Calculated properties

[r2SCAN] cubic Sc2O3 (space group Ia-3), interstitial W: Bader charge of the W atom (defect charge +6) = 3.02 e, Bader charge of the W atom (defect charge +5) = 2.68 e, Bader charge of the W atom (defect charge +4) = 2.33 e, Bader charge of the W atom (defect charge +3) = 1.86 e, Bader charge of the W atom (defect charge +1) = 1.19 e, Bader charge of the W atom (defect charge 0) = 0.81 e